Computed values

A-type lanthanum oxide, (O_i–Zr_La) defect complex, charge +2, spin 1/2, about C1 symmetry, nucleus: La with 8 O at 2.30 to 2.88 Å, 2.88 Å from the atom with the most spin | PBEsol on HSE06 geometries (remark: the isotropic part lacks core polarization) | isotropic HFCC for lanthanum-139 -7.76 MHz | anisotropic ¹³⁹La hyperfine coupling constant b (A∥ = a + 2b) -0.70 MHz
corundum (alumina), (La_Al–La_Al) defect complex, charge +1, spin 1/2, about C1 symmetry, nucleus: La with 10 O at 2.15 to 3.01 Å, part of the defect, 4.11 Å from the atom with the most spin | r2SCAN on HSE06 geometries (remark: the isotropic part lacks core polarization) | isotropic HFCC for lanthanum-139 45.0 MHz | anisotropic ¹³⁹La hyperfine coupling constant b (A∥ = a + 2b) 63.5 MHz